Computed values

r2SCAN meta-GGA predicts that an O atom (bonded to 3 Ga and 1 Zn; 3.90 Å from the defect) at interstitial H (charge +1; as a hydroxyl; nearest metals Zn at 2.3 Å, Zn at 2.4 Å, In at 2.5 Å, Ga at 2.7 Å and Ga at 3.4 Å) in low-density a-InGaZnO₄ (ρ = 5.53 g/cm³) (remark: such values missed their lab check; a learned potential made the glass) has a ¹⁷O quadrupolar coupling constant C_Q of 2.74 MHz and an asymmetry η_Q of the quadrupole coupling tensor of 0.40.